First-principles data

bare W(100), one impact of a neutral 15 eV He atom, incident along the normal, on a line that passes 0.42 Å from W at the top and 1.76 Å from W 1.5 Å below the top, slab at 0 K / r2SCAN molecular dynamics (remark: one trajectory, not a mean) / He projectile depth at deepest penetration (from the topmost host atom, positive downward): -0.99 angstrom / minimum over time of the distance from the projectile to the nearest W atom: 1.12 angstrom / highest recoil energy among the slab's tungsten atoms: 0.93 eV